harmonic transition-state theory on optB88-vdW//rev-vdW-DF2 gives the reaction CH3CH2OH* → CH2CH2OH* + H* on Rh(111) precovered with 3.0 CH2CHCH2 per nm² (1.01 nm² cell) (remark: the same calculation in rev-vdW-DF2 missed its lab check on clean surfaces' barriers) a log10 of the forward rate constant in s⁻¹ (200 °C) of 1.9, a log10 of the forward rate constant in s⁻¹ (300 °C) of 3.6, a log10 of the forward rate constant in s⁻¹ (400 °C) of 4.7 and a log10 of the backward rate constant in s⁻¹ (300 °C, per site at unit coverages) of 6.8.
harmonic transition-state theory on r2SCAN+rVV10//rev-vdW-DF2 predicts that the elementary step (CH3)2NNH2* → CH3N(CH2)NH2* + H* on NH-covered Mo(110) with 10.7 preadsorbed NH per nm² (1.12 nm² cell) (remark: the same calculation in rev-vdW-DF2 missed its lab check on clean surfaces' barriers; may be too fast, as any rise to the separated fragments isn't counted) has a log10 of the forward rate constant in s⁻¹ (200 °C) of 2.5, a log10 of the forward rate constant in s⁻¹ (300 °C) of 3.9, a log10 of the forward rate constant in s⁻¹ (400 °C) of 4.9 and a log10 of the reaction probability per collision from the gas (300 °C, if the layer doesn't block it) of -6.6.
harmonic transition-state theory on rev-vdW-DF2 gives CH3CH2I* dissociation to CH2CH2I* and H* on Ir(111) with 1.9 preadsorbed methylcyclopentadienyl groups per nm² (1.61 nm² cell) (remark: this method missed its lab check on clean surfaces' barriers; further bonds break past the saddle) a log10 of the forward rate constant in s⁻¹ (200 °C) of 9.6, a log10 of the forward rate constant in s⁻¹ (300 °C) of 10.2, a log10 of the forward rate constant in s⁻¹ (400 °C) of 10.6 and a log10 of the backward rate constant in s⁻¹ (300 °C, per site at unit coverages) of 10.0.
harmonic transition-state theory on RPBE//rev-vdW-DF2 gives AlH2(CH2CHCH2)(a) → AlH2(a) + CH2CHCH2(a) at the Al-terminated NiAl(100) surface (remark: the saddle has no imaginary mode on a rigid slab; the barrier may be too low, as DFT didn't follow the whole path) a log10 of the forward rate constant in s⁻¹ (200 °C) of 10.3, a log10 of the forward rate constant in s⁻¹ (300 °C) of 10.7, a log10 of the forward rate constant in s⁻¹ (400 °C) of 11.1, a log10 of the backward rate constant in s⁻¹ (300 °C, per site at unit coverages) of 5.1 and a log10 of the reaction probability per collision from the gas (300 °C) of 0.0.
harmonic transition-state theory on rev-vdW-DF2 predicts that the elementary step CH3CH2I* → CH2CH2I* + H* on C2H5-covered Ru(0001) with 4.9 preadsorbed C2H5 per nm² (1.02 nm² cell) (remark: this method missed its lab check on clean surfaces' barriers; the layer has a lower arrangement that the search missed; the barrier may be too high, as the path starts above the reactants' lowest state; the search may have missed a lower arrangement of the layer) has a log10 of the forward rate constant in s⁻¹ (200 °C) of 1.6, a log10 of the forward rate constant in s⁻¹ (300 °C) of 3.4 and a log10 of the forward rate constant in s⁻¹ (400 °C) of 4.7.
harmonic transition-state theory on optB88-vdW//rev-vdW-DF2 predicts that the reaction Ni(dmap)2* → Ni(dmap)* + dmap* on Ni/Si-terminated NiSi(111) precovered with 13.0 Si per nm² (1.54 nm² cell, dmap: 1-dimethylamino-2-propoxide) (remark: the same calculation in rev-vdW-DF2 missed its lab check on clean surfaces' barriers; the search may have missed a lower arrangement of the layer) has a log10 of the forward rate constant in s⁻¹ (200 °C) of 12.2, a log10 of the forward rate constant in s⁻¹ (300 °C) of 12.3, a log10 of the forward rate constant in s⁻¹ (400 °C) of 12.3 and a log10 of the reaction probability per collision from the gas (300 °C) of 0.0.
harmonic transition-state theory on r2SCAN+rVV10//rev-vdW-DF2 predicts that the reaction H2O* + O* → 2 OH* on Al/Cu-terminated η2-CuAl(001) (axes b < c < a) (remark: the same calculation in rev-vdW-DF2 missed its lab check on barriers) has a log10 of the forward rate constant in s⁻¹ (200 °C, per site at unit coverages) of 11.4, a log10 of the forward rate constant in s⁻¹ (300 °C, per site at unit coverages) of 11.6, a log10 of the forward rate constant in s⁻¹ (400 °C, per site at unit coverages) of 11.7 and a log10 of the backward rate constant in s⁻¹ (300 °C, per site at unit coverages) of 4.6.
harmonic transition-state theory on optB88-vdW//rev-vdW-DF2 gives H2* → 2 H* on the (100) facet of RuAl, Al-terminated and precovered with 5.6 I per nm² (1.07 nm² cell) (remark: the same calculation in rev-vdW-DF2 missed its lab check on clean surfaces' barriers; a stray imaginary mode, so a lower structure may lie near) a log10 of the forward rate constant in s⁻¹ (200 °C) of -0.3, a log10 of the forward rate constant in s⁻¹ (300 °C) of 1.4 and a log10 of the forward rate constant in s⁻¹ (400 °C) of 2.5.
harmonic transition-state theory on RPBE//rev-vdW-DF2 predicts that the elementary step AlCl2* → AlCl* + Cl* on D0₂₃-type ZrAl3(110) with Al termination has a log10 of the forward rate constant in s⁻¹ (200 °C) of 10.2, a log10 of the forward rate constant in s⁻¹ (300 °C) of 10.7, a log10 of the forward rate constant in s⁻¹ (400 °C) of 11.0 and a log10 of the backward rate constant in s⁻¹ (300 °C, per site at unit coverages) of 10.8.
harmonic transition-state theory on RPBE//rev-vdW-DF2 predicts that the dissociation of adsorbed C2H4 into adsorbed CH2CH and H on the Hf/N-terminated HfN(100) surface has a log10 of the forward rate constant in s⁻¹ (200 °C) of 1.8, a log10 of the forward rate constant in s⁻¹ (300 °C) of 3.8, a log10 of the forward rate constant in s⁻¹ (400 °C) of 5.2, a log10 of the backward rate constant in s⁻¹ (300 °C, per site at unit coverages) of 5.7 and a log10 of the reaction probability per collision from the gas (300 °C) of -7.9.
harmonic transition-state theory on optB88-vdW//rev-vdW-DF2 predicts that Co(CH2CHCH2)(CO)3* dissociation to Co(CH2CHCH2)(CO)2* and CO* on the Si-terminated CoSi2(111) surface at a precoverage of 8.1 Cl nm⁻² (1.49 nm² cell) (remark: the same calculation in rev-vdW-DF2 missed its lab check on clean surfaces' barriers; the surface itself rearranges; the layer rearranges into a higher form than its reference, and a lower one may exist; the barrier may be far too high, as the top wasn't joined to the reactant; no saddle, as the path falls straight to the products; may be too fast, as any rise to the separated fragments isn't counted) has a log10 of the forward rate constant in s⁻¹ (200 °C) of 7.4, a log10 of the forward rate constant in s⁻¹ (300 °C) of 8.1 and a log10 of the forward rate constant in s⁻¹ (400 °C) of 8.6.
harmonic transition-state theory on r2SCAN+rVV10//rev-vdW-DF2 predicts that the reaction HfBr* + H* → Hf* + HBr* on Si-terminated HfSi(210) (axes b < c < a) (remark: the same calculation in rev-vdW-DF2 missed its lab check on barriers; no saddle, and the path may rise further) has a log10 of the forward rate constant in s⁻¹ (200 °C, per site at unit coverages) of -16.5, a log10 of the forward rate constant in s⁻¹ (300 °C, per site at unit coverages) of -11.1, a log10 of the forward rate constant in s⁻¹ (400 °C, per site at unit coverages) of -7.3 and a log10 of the backward rate constant in s⁻¹ (300 °C, per site at unit coverages) of 11.7.
harmonic transition-state theory on optB88-vdW//rev-vdW-DF2 gives the reaction Al(C2H5)2(hfac)* → Al(C2H5)(hfac)* + C2H5* on Al/Cu-terminated θ-CuAl2(101) (hfac: hexafluoroacetylacetonate) (remark: the same calculation in rev-vdW-DF2 missed its lab check on barriers; an earlier saddle may be higher; further bonds break past the saddle) a log10 of the forward rate constant in s⁻¹ (200 °C) of 9.1, a log10 of the forward rate constant in s⁻¹ (300 °C) of 9.9, a log10 of the forward rate constant in s⁻¹ (400 °C) of 10.4, a log10 of the backward rate constant in s⁻¹ (300 °C, per site at unit coverages) of 5.0 and a log10 of the reaction probability per collision from the gas (300 °C) of 0.0.
harmonic transition-state theory on rev-vdW-DF2 predicts that the reaction Si3H8* → SiH3SiH2SiH2* + H* on Si-terminated tetragonal MoSi2(112) precovered with 1.8 C6H6 per nm² (1.65 nm² cell) (remark: this method missed its lab check on clean surfaces' barriers) has a log10 of the forward rate constant in s⁻¹ (200 °C) of 4.4, a log10 of the forward rate constant in s⁻¹ (300 °C) of 5.6 and a log10 of the forward rate constant in s⁻¹ (400 °C) of 6.5.
harmonic transition-state theory on optB88-vdW//rev-vdW-DF2 predicts that splitting of chemisorbed CHC into adsorbed C2 and a hydrogen adatom on Al-terminated Ni2Al3(10-11) (remark: the same calculation in rev-vdW-DF2 missed its lab check on barriers) has a log10 of the forward rate constant in s⁻¹ (200 °C) of 3.9, a log10 of the forward rate constant in s⁻¹ (300 °C) of 5.5, a log10 of the forward rate constant in s⁻¹ (400 °C) of 6.7 and a log10 of the backward rate constant in s⁻¹ (300 °C, per site at unit coverages) of 6.2.
harmonic transition-state theory on RPBE//rev-vdW-DF2 predicts that the SiF4* → SiF3* + F* step on a RhSi(011) surface (MnP type, b < a < c) terminated by Si and precovered with 15.2 Si atoms per nm² (1.58 nm² cell) (remark: the reactant is unbound in this method, so this means little) has a log10 of the forward rate constant in s⁻¹ (200 °C) of 1.6, a log10 of the forward rate constant in s⁻¹ (300 °C) of 3.4 and a log10 of the forward rate constant in s⁻¹ (400 °C) of 4.6.
harmonic transition-state theory on rev-vdW-DF2 predicts that the reaction Ta((CH3)3CN)(HN(CH3)2)(NH)* → Ta((CH3)3CN)(NH)* + HN(CH3)2* on N-terminated ε-TaN(10-11) (remark: this method missed its lab check on barriers; the saddle is mainly another motion than the bond's breaking) has a log10 of the forward rate constant in s⁻¹ (200 °C) of -1.1, a log10 of the forward rate constant in s⁻¹ (300 °C) of 1.5, a log10 of the forward rate constant in s⁻¹ (400 °C) of 3.3 and a log10 of the backward rate constant in s⁻¹ (300 °C, per site at unit coverages) of 1.8.